Simulation summary

Task: estimate the hybrid DFT (HSE06) result for monoclinic ordered CdGeAs0.5P1.5 (#5).
Answer: computed direct band gap 1.35 eV, computed E_gap with SO coupling 1.33 eV, density 4.82 g/cm³ and ΔE vs. competing phases 4 meV/atom

Task: estimate the hybrid DFT (HSE06) result for AsN9 (P21/c).
Answer: magnetic moment 0.0 Bohr magnetons per atom

Task: estimate the r²SCAN+rVV10 result for the (010) surface of K2ZnTe2 (Ibam).
Answer: E_surf 0.2 J/m^2

Q: What does rev-vdW-DF2 give for trigonal Ca2In2S4Se (#164)?
A: The magnetic moment is 0.0 Bohr magnetons per atom.